First-principles data

Crystal; System; Theory; Remark; Result
isolated B⁰–V⁰ atom pair; lowest-lying state found, measured from the free-atom dissociation limit; scalar-relativistic CCSD(T); not checked against measurements; "interatomic potential at 0.8 Å 54.53 eV; interatomic potential at 1 Å 17.90 eV; interatomic potential at 1.1 Å 10.13 eV; interatomic potential at 1.2 Å 5.521 eV; interatomic potential at 1.3 Å 2.565 eV; interatomic potential at 1.4 Å 0.817 eV"
isolated V⁰–Cd⁰ atom pair; lowest-lying state found, measured from the free-atom dissociation limit; scalar-relativistic r2SCAN; "not checked against measurements; r2SCAN's free V atom has a configuration that isn't the lowest in CCSD(T)"; "interatomic potential at 1 Å 138.8 eV; interatomic potential at 1.1 Å 91.92 eV; interatomic potential at 1.2 Å 61.97 eV; interatomic potential at 1.3 Å 41.47 eV; interatomic potential at 1.4 Å 27.76 eV; interatomic potential at 1.5 Å 18.68 eV"
isolated Ni⁰–Cd⁰ atom pair; lowest-lying state found, measured from the free-atom dissociation limit; scalar-relativistic LDA; not checked against measurements; "interatomic potential at 2.2 Å -0.856 eV; interatomic potential at 2.4 Å -1.126 eV"
isolated Be⁰–La⁰ atom pair; lowest-lying state found, measured from the free-atom dissociation limit; scalar-relativistic LDA; not checked against measurements; "interatomic potential at 0.4 Å 895.7 eV; interatomic potential at 0.45 Å 665.4 eV; interatomic potential at 0.5 Å 500.8 eV; interatomic potential at 0.6 Å 291.1 eV; interatomic potential at 0.7 Å 176.8 eV; interatomic potential at 0.8 Å 113.0 eV"